First-principles data

crystal  symmetry  case  theory  remark  result
first transition state in the aqueous oxidation of the Si-P bond of SiH2(OH)-PH2 (a cluster model of phosphorus-doped silicon) by H2O2 with NH3  -  3 further explicit waters, etchant at 1 mol/L, its parts already together, multistep oxidation; at this point: Si-O forms  B3LYP-D4/C-PCM  -  Si–P(leaving group) distance 2.271 Å; imaginary frequency (absolute value) 75 1/cm; length of the forming Si–O bond 2.392 Å; bond angle between the attacking and departing groups 79 degrees
TaAl$_{3}$  I4/mmm, tetragonal  D022 structure, in biaxial tension in (001), equal strains in the plane, free along its normal  GGA-PBEsol  not checked against measurements  theoretical biaxial strength at the first true-stress peak 21.6 GPa; engineering strain at the ideal biaxial strength 13.2 %